Computed values

baddeleyite-type hafnium oxide, Y replacing Hf (Y_Hf), charge +1, spin 1, about C1 symmetry, nucleus: Hf with 7 O at 2.04 to 2.22 Å, 2.14 Å from the atom with the most spin by DFT-HSE06 (remark: a lower, rearranged state exists; the isotropic part lacks core polarization) => ¹⁷⁷Hf isotropic hyperfine parameter a_iso -9.19 MHz, dipolar ¹⁷⁷Hf hyperfine coupling constant T (A∥ = a_iso + 2T) -0.40 MHz